Computed values

| Crystal | System | Functional | Shortest Zn-Si distance [Å] | Shortest Zn-Ni distance [Å] | Bader charge of the Zn solute [e] | Expansion normal to the boundary, relative to the clean one [Å] |
|---|---|---|---|---|---|---|
| Zn on the Ni site at the (011) twin boundary in MnP-type NiSi | solute coverage of 3.01 nm⁻² | r2SCAN meta-GGA | 2.46 | 2.53 | 0.22 | 0.19 |